Computed values

TlTi8Nb8Sb7O48 [P1, #1] was studied in r2SCAN, where its E_form equals -2.60 eV/atom.
Within r2SCAN+U, Sr3HgV12O32 [C2/m, #12] is found to have an E_form of -2.48 eV/atom.
Within r2SCAN+rVV10, LaIn7Se20 [Cm, #8] is found to have an E_form of -0.54 eV/atom.
Within r2SCAN, Heusler Ru2FeSn is found to have an E_form of -0.10 eV/atom.
Within r2SCAN, Hf4BN3 [R-3m, #166] is found to have an E_form of -1.59 eV/atom.
Pd2Sc2O7 [Fd-3m, #227] (spin-restricted) was studied in HSE06, where its E_form equals -1.88 eV/atom.
Bi7RuSb24S48 [Cm, #8] was studied in r2SCAN+rVV10, where its E_form equals -0.29 eV/atom.
Within r2SCAN, Mn4FeGe [C2/m, #12] is found to have an E_form of -0.08 eV/atom.
Within r2SCAN+rVV10, PbY2Te4 [Pnma, #62] is found to have an E_form of -1.30 eV/atom.
Cu6ScO8 [Fm-3m, #225] was studied in r2SCAN, where its E_form equals -1.24 eV/atom.
Y2IrO6 [P21/c, #14] was studied in r2SCAN+rVV10, where its E_form equals -2.52 eV/atom.
Within r2SCAN+rVV10, InSn4Te5 [R-3m] is found to have an E_form of -0.30 eV/atom.